{"formula": "Y2WMo", "sg": "P4mm", "xc": "r2SCAN+SOC", "volume [Å³/atom]": 23.2}
{"formula": "KSbO2", "sg": "C2/c", "xc": "SevenNet-l3i5+D3(BJ) (machine-learned potential)", "remark": "doubtful: it relaxed to a cell whose proportions differ from the given one's by over 8%", "highest zone-centre vibration of the computed cell [cm⁻¹]": 608.9}
{"formula": "WMo2", "sg": "P-1", "case": "+3% equibiaxial strain in (010)", "xc": "GGA-PBEsol", "lowest optical phonon at the zone centre (negative if imaginary) [cm⁻¹]": 116.3}
{"formula": "Na2CdSnBr6", "sg": "R3", "xc": "HSE", "theoretical band gap [eV]": 2.97}
{"formula": "BaCuSn", "sg": "P4/nmm", "xc": "HSE", "formation energy [eV/atom]": -0.43}
{"formula": "BaAu2In", "sg": "R-3m", "xc": "GGA-PBEsol", "remark": "without LO-TO splitting", "highest zone-center phonon [cm-1]": 147}
{"formula": "MnAu4", "sg": "C2/m", "xc": "GGA-PBEsol", "remark": "not the ground state", "volume [Å³/atom]": 16.5}
{"formula": "Ga2Al3P2Sb3", "sg": "R3m", "xc": "r²SCAN", "lowest optical phonon at the zone centre (negative if imaginary) [cm⁻¹]": 38.56}
{"formula": "PtAlSn", "sg": "F-43m", "xc": "TPSS", "remark": "doubtful", "density of states within about 0.4 eV of the Fermi level [states/eV per atom]": 0.373}
{"formula": "CoAl4", "sg": "I4/mmm", "case": "[110], [001] shear strain component = +2.25%", "xc": "r²SCAN", "electron-phonon coupling constant λ": 0.315, "electrons' mean free path at 300 K [nm]": 13.44}
{"formula": "CuGaTeSe", "sg": "Cc", "xc": "PBEsol+D3(BJ)", "volume [Å³/atom]": 24.0}
{"formula": "ZrRhPtAu", "sg": "Pmmm", "xc": "SCAN", "density of states within about 0.2 eV of the Fermi level [states/eV per atom]": 0.091}